Simulation summary

the LiCaGaN2(0 1 0) surface [P2_1/c] (LiN-terminated, with CaGaN beneath, from the bulk band edges) was studied in r2SCAN meta-GGA, where its IP equals 3.35 eV.

Within PBE0, the complex formed by a missing Al atom and C replacing N (V_Al–C_N) in w-AlN (remark: C_N–v_Al(-4) may not be converged; C_N–v_Al can rearrange into a lower defect) is found to have a transition level (3−/4−) above E_v of 5.09 eV.

As replacing Si (As_Si) in CuSi2P3 [Cc] (Wyckoff position 4a (0.48, 0.08, 0.5)) was studied in r2SCAN with HSE06 band edges, where its full width at half maximum of the emission band at room temperature for hole capture at charge 0 equals 0.23 eV.

The (100) surface of Sr3AlO4F [I4/mcm] (ending in Sr over 2 O) was studied in r2SCAN meta-GGA (remark: The ionisation energy lies outside the usual range, so it may be wrong; The electron affinity lies outside the usual range, so it may be wrong), where its surface energy σ equals 1.14 J/m^2.

the Ca3Pt7Al2(10-11) surface [R-3m] (Ca-terminated, with Pt beneath) was studied in r2SCAN meta-GGA, where its work function equals 3.17 eV.

Within r2SCAN meta-GGA, the (010) surface of La2MgZnS5 [Cmc21] (ending in S over Mg, from the bulk band edges) is found to have an electron affinity of 4.18 eV.

Within r2SCAN meta-GGA, a random solid solution of Ag1.5Cu0.5CdSiS4 [Pmn2_1] is found to have a heat of mixing of 7.8 meV/atom, a regular-solution interaction parameter of 0.167 eV per shared site, a volumetric mass density of 4.48 g/cm³ and a (V − V_Vegard)/V_Vegard of -0.2 %.

Within HSE06 hybrid DFT, a missing Te atom (V_Te) in hexagonal GaTe is found to have an acceptor level (0/−) above E_v of 0.55 eV, an acceptor level (0/−) below E_c of 0.34 eV, a double acceptor level (−/2−) above E_v of 0.83 eV and a double acceptor level (−/2−) below E_c of 0.07 eV.